First-principles data

formula, case, theory, remark, energy of the segregated solute minus that of the solute on a substitutional site in bulk CoSi2 [eV]
Al substituting for Co at the Σ5 (310)[001] symmetric tilt grain boundary in fluorite CoSi2, "substituting for Co 0.2 Å from the boundary plane, one solute atom per 0.89 nm²", r²SCAN, not checked against measurements, -2.25